bare TiN(100), reaction Ru(EtCp)2 → C14H17Ru* + H* (by C-H scission, on the surface's metal atoms; Ru(EtCp)2 = bis(ethylcyclopentadienyl)ruthenium) at a full inhibitor layer of diethyl disulfide (bound by Et2S2 → 2 C2H5S*; 2.8 per nm²), less one molecule per cell,, 1.78 nm² cell, gas at 10 Pa by transition-state theory on optB88-vdW//r2SCAN+rVV10 (remark: not checked against measurements; with estimated vibrations) → Arrhenius activation energy for reaction from the adsorbed state (250 °C) 1.95 eV, log10 of the rate constant from the adsorbed state in s⁻¹ at 250 °C -5.3, log10 of the probability of reaction per gas-surface collision at 250 °C -15.2
bare W(110), reaction [C4H7O]* + Mo(cht)(CO)3 → [C4H7O]Mo(cht)(CO)2* + CO (Mo(cht)(CO)3 = tricarbonyl(cycloheptatriene)molybdenum) at a full inhibitor layer of butanal (bound by butanal → C4H7O* + ½ H2; 4.0 per nm²), 1.48 nm² cell, gas at 10 Pa by transition-state theory on rev-vdW-DF2//r2SCAN+rVV10 (remark: not checked against measurements; a spectator ligand has slipped on or left its metal; an unconfirmed saddle; the top may be a constrained point on the way into the layer; with estimated vibrations) → log10 of the rate constant from the adsorbed state in s⁻¹ at 250 °C -12.0
methylated amorphous SiO2 (a model of SiOCH), with 2.8 Si-CH3 and 1.4 OH per nm², carrying the product of O-H* + Mo(PhEt)2 → O-Mo(PhEt)(PhEt·H)*, H2 adsorbed, 1.45 nm² of surface per supercell by r2SCAN+rVV10 (remark: not checked against measurements; one patch of a glass that a learned potential made; the precursor's own reaction is doubtful; the slab may have a lower form) → E_ads of the molecule (negative = bound) -0.08 eV
clean c-TaN(100), distorted, reaction HfCl4 → HfCl3* + Cl* at a full inhibitor layer of 3-hexyne (bound by hexyne → C6H9* + ½ H2; 3.2 per nm²), 10 Pa gas pressure, 1.54 nm² cell by transition-state theory on rev-vdW-DF2//r2SCAN+rVV10 (remark: not checked against measurements; from a constrained structure, not a true saddle; its electronic state is in doubt; the ideal slab's distortion is peculiar to this cell; the inhibitors move aside, over an unknown barrier; the product can fall back, so it assumes a further step that takes 1 s; with estimated vibrations) → log10 of the net turnover frequency in s⁻¹ at 150 °C, neglecting competing reactions -24.1, log10 of the net turnover frequency in s⁻¹ at 250 °C, neglecting competing reactions -22.2, log10 of the net turnover frequency in s⁻¹ at 350 °C, neglecting competing reactions -20.9
amorphous Si3N4 film surface with NH2 and NH site densities of 4.3 and 4.3 nm⁻², respectively, reaction N-H* + MoCl5 → N-MoCl4* + HCl at a full inhibitor layer of phenol (bound by phenol → C6H5O* + H*; 1.7 per nm²), less one molecule per cell,, 1.16 nm² of surface per supercell by rev-vdW-DF2//r2SCAN+rVV10 (remark: not checked against measurements; its edge-sharing tetrahedra may be unusually reactive; its electronic state is in doubt; one patch of a glass that a learned potential made; the slab has a lower form) → ETS − EIS, with the adsorbed state as initial state (IS) 0.60 eV
wurtzite CoO(0001) with 5.7 bridging OH per nm² (a model of cobalt's native oxide), reaction O-H* + Mo(NtBu)2(NMe2)2 → O-Mo(NtBu)2(NMe2)* + HNMe2 (Mo(NtBu)2(NMe2)2 = bis(tert-butylimido)bis(dimethylamido)molybdenum), 1.40 nm² cell, gas at 10 Pa by transition-state theory on HSE06-D3(BJ)//r2SCAN+rVV10 (remark: r2SCAN+rVV10 missed its lab check on sticking probabilities) → log10 of the net turnover frequency in s⁻¹ at 150 °C, neglecting competing reactions 4.2, log10 of the net turnover frequency in s⁻¹ at 250 °C, neglecting competing reactions 4.1, log10 of the net turnover frequency in s⁻¹ at 350 °C, neglecting competing reactions 4.1, log10 of the net turnover frequency in s⁻¹ at 450 °C, neglecting competing reactions 3.8
bare Cu(111), reaction [C4H10O3Si]H* + Ru(EtCp)2 → [C4H10O3Si]Ru(EtCp)* + EtCpH (Ru(EtCp)2 = bis(ethylcyclopentadienyl)ruthenium) at a full inhibitor layer of butyltrihydroxysilane (bound by Si(nBu)(OH)3 → SiC4H11O3* + ½ H2; 5.4 per nm²), less one molecule per cell,, 1.48 nm² cell, gas at 10 Pa by transition-state theory on rev-vdW-DF2//r2SCAN+rVV10 (remark: not checked against measurements; from a constrained structure, not a true saddle; the reference layer relaxed to a lower form; with estimated vibrations) → log10 of the rate constant from the adsorbed state in s⁻¹ at 250 °C -30.3
amorphous TiO2 with 4.1 OH per nm² after the reaction O-H* + MoO2(acac)2 → O-MoO2(acac)* + Hacac, reaction MoO2(acac)* + H2 → MoHO(OH)(acac)*, 1.46 nm² of surface per supercell by rev-vdW-DF2//r2SCAN+rVV10 (remark: not checked against measurements; one patch of a glass that a learned potential made; the precursor's own reaction is doubtful) → ETS − EIS, with the adsorbed state as initial state (IS) 1.94 eV, saddle-point energy relative to the isolated reactants 1.85 eV, energy of the adsorbed products relative to the separated reactants, with surface annealing 0.89 eV
Ru(0001)-(2×2)-O (0.25 ML, hcp sites), bis(ethylcyclopentadienyl)ruthenium adsorbed on a full inhibitor layer of aniline (bound by aniline → C6H6N* + ½ H2; 4.0 per nm²), 10 Pa gas pressure, 1.76 nm² cell by transition-state theory on rev-vdW-DF2//r2SCAN+rVV10 (remark: not checked against measurements; with estimated vibrations) → common logarithm of the fraction of sites occupied by the intact molecule at equilibrium at 250 °C, disregarding reactions -9.4
clean Co(0001), reaction C2H5O* → C2H5* + O* at a full inhibitor layer of ethanol (bound by EtOH → C2H5O* + ½ H2; 5.4 per nm²), 1.47 nm² of surface per supercell by rev-vdW-DF2//r2SCAN+rVV10 (remark: r2SCAN+rVV10 missed its lab check on layers' densities and losses) → ΔE‡ 1.32 eV
hydroxylated monoclinic ZrO2(-111) facet bearing 4.5 bridging OH groups per square nanometer, reaction O-[C5H13O2Si]* + MoCl5 → O-MoCl4* + [C5H13O2Si]Cl* at a full inhibitor layer of trimethoxy(propyl)silane (bound by Si(nPr)(OMe)3 + H* → SiC5H13O2* + CH4O; 2.3 per nm²), less one molecule per cell,, 1.33 nm² of surface per supercell by r2SCAN+rVV10 (remark: an unconfirmed saddle; other bonds change too) → QTAIM charge of the reacting O atom at the transition state -1.09 e, QTAIM charge of the reacting Si atom at the transition state 3.16 e, QTAIM charge of the reacting Mo atom at the transition state 2.23 e, QTAIM charge of the reacting Cl atom at the transition state -0.67 e
amorphous HfO2 with 6.7 OH per nm², tris(methylcyclopentadienyl)yttrium adsorbed on a full inhibitor layer of aniline (bound by aniline + OH* → C6H6N* + H2O; 4.2 per nm²), 1.19 nm² cell by optB88-vdW//r2SCAN+rVV10 (remark: not checked against measurements; one patch of a glass that a learned potential made) → E_ads of the molecule (negative = bound) -1.11 eV